Computed values

Ta₁₁NbCr₄ [Pm-3m] (uniaxial strain ε = -2% along [111]) was studied in r2SCAN meta-GGA, where its density of states N(E) averaged over approximately EF ± 0.4 eV equals 1.177 states/eV per atom, its E(ε) − E(0) equals 1.473 meV/atom and its longitudinal stress in uniaxial tension (+) or compression (−) equals -1.841 GPa. ZrSn₃Se₈ [P-3m1] (+3.38% shear deformation between [11-20] and [0001]) was studied in r2SCAN+rVV10, where its calculated smallest valence-to-conduction band gap at the same k-point equals 0.571 eV. Within r2SCAN meta-GGA, YScAl2N4 [I-4m2] is found to have a calculated smallest valence-to-conduction band gap at the same k-point of 1.446 eV. Within r2SCAN+rVV10, Cr₃WB₄ [Pc] ((001) biaxial strain, ε = +2.4%) is found to have a calculated Eg of 0.00 eV. Ag₃Al₅ [Cm] ((001) biaxial strain, ε = +1%) was studied in optPBE-vdW, where its density of states N(E) averaged over approximately EF ± 0.2 eV equals 0.281 states/eV per atom. Within PET-OMAD-S (machine-learned potential), SbTe [Fm-3m] is found to have a formation energy of -0.01 eV per atom. Within r2SCAN meta-GGA, Ga₄Al₃SbAs₆ [R3m] is found to have an average volume per atom of 23.7 Å3/atom. Ti2CdI4 [C2/m] (+1.6% biaxial strain in the (001) plane) was studied in SOGGA, where its E(ε) − E(0) equals 1.748 meV/atom and its mean biaxial stress (tension positive) equals 0.669 GPa. Within r2SCAN meta-GGA, In₂Ga₄PSb₅ [P3m1] is found to have an optical reflectance for 589 nm light of 39.41 %, a n(589 nm) of 4.217, an extinction coefficient κ (λ = 589 nm) of 0.788, a n(193 nm) of 0.891 and an extinction coefficient κ (λ = 193 nm) of 2.357. Within DFT (PBEsol), Fe₃Pd₂Ni [Imma] ((001) biaxial strain, ε = +0.8%) is found to have a d_max from Fe to its first coordination shell of 2.736 Å and an ε⊥ (normal to the (001) plane) of -0.983 %. Within HSE06 hybrid DFT, Cu₂ZnGeS₃Te [P1] is found to have an average volume per atom of 20.8 Å3/atom. Within DFT (PBEsol), Ti₃Se₄ [C2/m] (+2.4% shear deformation between [010] and [001]) is found to have an average nearest-neighbor distance of 2.536 Å, a distance from selenium to the closest atom in its first coordination shell of 2.515 Å and a d_max from Se to its first coordination shell of 2.717 Å. Within MACE-MPA-0 (machine-learned potential), ScCdIn2 [P4/mmm] is found to have an elastic tensor component C44 of 33.46 GPa, a Poisson's ratio (Hill) of 0.291, an aggregate compressional wave velocity VP of 3.666 km/s, an aggregate shear-wave velocity VS of 1.992 km/s and an elastic Debye temperature θD of 233.7 K. Ba₂SrCdTe₄ [P2/m] was studied in DFT (PBEsol), where its average volume per atom equals 36.6 Å3/atom. Within PET-OMat-S (machine-learned potential), Ba3GeS4 [P4/mmm] is found to have a K0 of 42 GPa. Ti₂TaSi₃ [Cmmm] was studied in PET-MAD-S 1.6 (machine-learned potential), where its average volume per atom equals 14.9 Å3/atom. Within SevenNet-0 (machine-learned potential), CdHg7S5Se3 [P3m1] is found to have a modulus of rigidity (Hill average) of 11.70 GPa, a VRH Young's modulus of 32.35 GPa, an elastic tensor component C11 of 63.15 GPa, an elastic tensor component C12 of 40.09 GPa, an elastic tensor component C13 of 33.41 GPa and an elastic tensor component C33 of 70.54 GPa. Ba₃SrFe₂Se₉ [P3m1] (P = 1.5 GPa) was studied in HSE12s (remark: not the ground state), where its density of states N(E) averaged over approximately EF ± 0.4 eV equals 0.321 states/eV per atom, its spin polarization near the Fermi level equals -1.82 % and its largest atomic spin magnetic moment equals 3.885 μB. Within r2SCAN meta-GGA, NbCu2Al [P4/mmm] is found to have an average volume per atom of 13.8 Å3/atom. Hf₃PtS₄Te₄ [P2/m] was studied in revTPSS (remark: doubtful: it includes the strain energy of another functional's geometry), where its formation energy equals -0.86 eV per atom. Ag₂CdSiS₂Se₂ [C2] ((001) biaxial strain, ε = -1.6%) was studied in r2SCAN meta-GGA, where its directional harmonic mean hole mass ⟨1/mh*⟩⁻¹ equals 0.995 m₀, its median ħω of optical transitions equals 5.490 eV, its E(ε) − E(0) equals 2.383 meV/atom and its mean biaxial stress (tension positive) equals -0.950 GPa. Within DFT (PBEsol), LaCrO3 [R-3c] (+3% biaxial strain in the (10-10) plane, other dimensions held) is found to have a magnetic moment per atom of 0.00 μB/atom. HfRhPtZn [I-4m2] was studied in PET-OMat-S (machine-learned potential), where its formation energy equals -0.89 eV per atom. Hf₆SnBi₂ [P-62m] (uniaxial strain ε = +1.5% along [0001]) was studied in HSE06 hybrid DFT, where its calculated Eg equals 0.00 eV.